Calculated properties

Fe(CO)5 adsorbed on α-cristobalite SiO2(101) with 4.9 single silanols per nm², coverage 0.61 per nm², intact
functional: r²SCAN+rVV10
remark: this method missed its lab check
adsorbate binding energy E_b (more negative = stronger binding): -0.54 eV

cyclo[CH₂CH₂CH₂CH₂CH₂] surface species on rhodium (111)
functional: optB88-vdW//rev-vdW-DF2
remark: the same calculation in rev-vdW-DF2 missed its lab check
adsorption energy ΔE_ads (exothermic negative): -0.72 eV
formation energy ΔE_f with respect to gaseous CH₄ and H₂: 2.76 eV

SiF₂/C54-TiSi₂(111) (Si-terminated)
functional: rev-vdW-DF2
remark: this method missed its lab check
adsorption energy ΔE_ads (exothermic negative): -1.66 eV
reaction energy to form it from the gases HF, SiH₄ and H₂: -2.76 eV

SiMe3(NHSiMe3) adsorbed on β-Si3N4(0001) with 6.0 F and 6.0 NH per nm², coverage 0.67 per nm², intact
functional: r²SCAN+rVV10
remark: not checked against measurements
adsorbate binding energy E_b (more negative = stronger binding): -0.58 eV

AlH₃(N(CH₃)₃)* on Ru(0001)
functional: optB88-vdW//rev-vdW-DF2
remark: the same calculation in rev-vdW-DF2 missed its lab check
adsorption energy ΔE_ads (exothermic negative): -3.97 eV
formation energy referenced to solid Al and gas-phase CH₄, NH₃ and H₂: -1.58 eV

NH₂ on the bare (101) surface of anatase TiO₂, coverage 0.86 per nm², intact
functional: HSE06-D3//r²SCAN+rVV10
remark: not checked against measurements
adsorbate binding energy E_b (more negative = stronger binding): -1.05 eV

CHCCHO/Co(0001)
functional: RPBE//rev-vdW-DF2
remark: the same calculation in rev-vdW-DF2 missed its lab check
adsorption energy ΔE_ads (exothermic negative): -1.97 eV
reaction energy to form it from the gases CH₄, H₂O and H₂: 5.11 eV

AlEt3 adsorbed on a free monolayer of h-BN, coverage 0.74 per nm², intact
functional: ωB97M-V//r²SCAN+rVV10
remark: not checked against measurements; counts from the monomer, though the vapour can be largely dimers
adsorbate binding energy E_b (more negative = stronger binding): -0.83 eV

NH₃/aminated m-HfO₂(001) (3.8 μ-NH₂ and 3.8 μ-OH per nm²), coverage 0.95 per nm², intact
functional: r²SCAN+rVV10
remark: not checked against measurements; the surface is metastable, as it has a lower form
adsorbate binding energy E_b (more negative = stronger binding): -0.96 eV

HfCl₄/Si(100)-(2×1)-Br (one Br bonded to each dimer atom), coverage 0.85 per nm², intact
functional: RPA+rSE@PBEsol//r²SCAN+rVV10
remark: not checked against measurements
adsorbate binding energy E_b (more negative = stronger binding): -0.37 eV

c-[CH₂CH₂CH₂CH₂CHCH] adsorbed on Al₃Ti(110) with Al termination
functional: RPBE//rev-vdW-DF2
remark: the same calculation in rev-vdW-DF2 missed its lab check
adsorption energy ΔE_ads (exothermic negative): 0.16 eV
formation energy ΔE_f with respect to gaseous CH₄ and H₂: 6.18 eV

atomic I adsorbed on Al/Ni-terminated NiAl(110) precovered with 3.2 I per nm², 0.94 nm² cell
functional: optB88-vdW//rev-vdW-DF2
remark: the same calculation in rev-vdW-DF2 missed its lab check on clean surfaces
adsorption energy ΔE_ads (exothermic negative): -2.76 eV
ΔE_ads relative to the clean surface (positive = weaker adsorption): -0.09 eV

MeOH adsorbed on fluorinated bixbyite Y2O3(111), with 3.1 bridging F per nm², coverage 0.52 per nm², intact
functional: HSE06-D3//r²SCAN+rVV10
remark: not checked against measurements
adsorbate binding energy E_b (more negative = stronger binding): -1.24 eV

ZrCl₄ on a Ge(100)-(2×1) slab whose dimers each hold one OH and one H, with all OH on the same side of the row, coverage 0.78 per nm², intact
functional: ωB97M-V//r²SCAN+rVV10
remark: not checked against measurements; at best metastable, as a reacted form is lower in r2SCAN+rVV10
adsorbate binding energy E_b (more negative = stronger binding): -1.84 eV

SiCl₃I adsorbate on the Co/Si-terminated CoSi(100) facet
functional: optB88-vdW//rev-vdW-DF2
remark: the same calculation in rev-vdW-DF2 missed its lab check
adsorption energy ΔE_ads (exothermic negative): -1.08 eV
formation energy (gas-phase reference states: HCl, SiH₄, HI, H₂): -4.17 eV

SiI₄/MoSi₂(101̄1) (hexagonal phase, Si termination)
functional: RPBE//rev-vdW-DF2
remark: the same calculation in rev-vdW-DF2 missed its lab check
adsorption energy ΔE_ads (exothermic negative): 0.33 eV
reaction energy to form it from the gases HI, SiH₄ and H₂: -1.99 eV

atomic S adsorbed on a free monolayer of MoS2, coverage 0.72 per nm²
functional: RPBE-D3//r²SCAN+rVV10
remark: not checked against measurements
adsorbate binding energy E_b (more negative = stronger binding): -2.02 eV

SiClF3 adsorbed on Si-terminated NiSi2(111)
functional: optB88-vdW//rev-vdW-DF2
remark: the same calculation in rev-vdW-DF2 missed its lab check
adsorption energy ΔE_ads (exothermic negative): -0.34 eV
formation energy (gas-phase reference states: HF, SiH₄, HCl, H₂): -5.16 eV

CH₂CCH₂/Cu(111)
functional: optB88-vdW//rev-vdW-DF2
remark: the same calculation in rev-vdW-DF2 missed its lab check
adsorption energy ΔE_ads (exothermic negative): -0.58 eV
formation energy ΔE_f with respect to gaseous CH₄ and H₂: 4.07 eV

Ru(EtCp)2 adsorbed on bare Mo(110), coverage 0.89 per nm², intact
functional: vdW-DF2
remark: the same calculation in r2SCAN+rVV10 missed its lab check; partly dissociated, with a bond stretched by over 18%
adsorbate binding energy E_b (more negative = stronger binding): -0.50 eV

HfCp(NMe2)3 adsorbed on hydroxylated wurtzite ZnO(10-10), with 3.0 terminal OH, 3.0 bridging OH and 3.0 H2O per nm², coverage 0.75 per nm², intact
functional: RPBE-D3//r²SCAN+rVV10
remark: not checked against measurements; at best metastable, as a reacted form is lower in r2SCAN+rVV10
adsorbate binding energy E_b (more negative = stronger binding): -0.95 eV

AlH2(hfac) adsorbed on Al-terminated θ-CuAl2(001), hfac: hexafluoroacetylacetonate
functional: r²SCAN+rVV10//rev-vdW-DF2
remark: the same calculation in rev-vdW-DF2 missed its lab check
adsorption energy ΔE_ads (exothermic negative): -3.02 eV
formation energy relative to Al(s), H₂O(g), CH₄(g), HF(g) and H₂(g): 6.56 eV

tetrahydrofuran adsorbed on hydroxylated α-Al2O3(0001), with 15.3 bridging OH per nm², coverage 0.73 per nm², intact
functional: r²SCAN+rVV10
remark: not checked against measurements
adsorbate binding energy E_b (more negative = stronger binding): -0.68 eV

SiH₂F₂ adsorbed at the Ni-terminated (100) face of δ-Ni₂Si, with axes b < a < c
functional: r²SCAN+rVV10//rev-vdW-DF2
remark: the same calculation in rev-vdW-DF2 missed its lab check
adsorption energy ΔE_ads (exothermic negative): -2.13 eV
reaction energy to form it from the gases HF, SiH₄ and H₂: -4.73 eV

HF on the diamond (100) (2×1) reconstructed surface with each dimer atom capped by one H, coverage 0.99 per nm², intact
functional: RPBE-D3//r²SCAN+rVV10
remark: not checked against measurements
adsorbate binding energy E_b (more negative = stronger binding): -0.12 eV

H₂/Ir(211)
functional: optB88-vdW//rev-vdW-DF2
remark: the same calculation in rev-vdW-DF2 missed its lab check; some starts fell apart, so it may be short-lived
adsorption energy ΔE_ads (exothermic negative): -0.07 eV

SiH3(NMe2) adsorbed on hydroxylated monoclinic ZrO2(-111), with 4.5 bridging OH per nm², coverage 0.75 per nm², intact
functional: RPA+rSE@PBEsol//r²SCAN+rVV10
remark: not checked against measurements; a bond of the surface opens
adsorbate binding energy E_b (more negative = stronger binding): -1.66 eV

COS/NiSi(010), clean surface, Pnma setting (b shortest), coverage 0.89 per nm², intact
functional: r²SCAN+rVV10
remark: not checked against measurements; the thin slab distorts; the surface is metastable, as it has a lower form
adsorbate binding energy E_b (more negative = stronger binding): -1.83 eV

ZrCp(NMe2)3 adsorbed on bare RuAl(110), coverage 1.00 per nm², intact
functional: rev-vdW-DF2
remark: the same calculation in r2SCAN+rVV10 missed its lab check
adsorbate binding energy E_b (more negative = stronger binding): -2.60 eV

TaCl₅ adsorbate on non-crystalline InGaZnO₄ with an areal density of 6.9 OH groups per nm², coverage 0.86 per nm², intact
functional: HSE06-D3//r²SCAN+rVV10
remark: not checked against measurements; one small patch, and a learned potential made the glass; the surface is metastable, as it has a lower form; at best metastable, as a reacted form is lower in r2SCAN+rVV10; a bond of the surface opens
adsorbate binding energy E_b (more negative = stronger binding): -2.98 eV